At the HSE level, Al3AsSb2 (P3m1) (at 0.5 GPa) shows a theoretical smallest direct gap of 1.127 eV.